formula	space group	functional	result
SmUO₄	R-3m, rhombohedral	r²SCAN+U	electron density of states mass 15 m_e; effective density of conduction states at 300 K 1.5e+21 per cm³; distance to the next conduction band of its spin 0.02 eV; hole mass 5.2 m_e; hole density of states mass 7.6 m_e; effective density of valence states at 300 K 5.3e+20 per cm³
Cs₂Zn₃NpF₁₂	R-3m, rhombohedral	r²SCAN	electron density of states mass 24 m_e; effective density of conduction states at 300 K 3e+21 per cm³; distance to the next conduction band of its spin 0.24 eV; distance to the conduction bottom of the other spin 0.77 eV; hole density of states mass 20 m_e; effective density of valence states at 300 K 2.2e+21 per cm³